| Compound | Case | Functional | Remark | Result |
|---|---|---|---|---|
| NbOI$_{2}$-structured monolayer HfOCl$_{2}$ | initialized with a polar distortion and relaxed | r2SCAN+rVV10 | it has no polar well; another form is lower than the polar one | repeat distance along the metal-oxygen chains 3.926 angstrom; lattice constant along the halogen-bridged axis 7.389 angstrom; metal–metal dimerization (long minus short M–M distance across the halogen bridges) 0.000 angstrom |
| an NbOI2-type monolayer of TaOFCl (F above, Cl below) | relaxed from a polar start | DFT (LDA) | not checked against measurements; it has no polar well | repeat distance along the metal-oxygen chains 3.808 angstrom; lattice constant along the halogen-bridged axis 6.217 angstrom; vertical centre-to-centre distance between the highest and lowest atoms 3.48 angstrom; metal–metal dimerization (long minus short M–M distance across the halogen bridges) 0.647 angstrom; out-of-plane electrostatic potential difference Δφ, vacuum above minus below -1.136 V |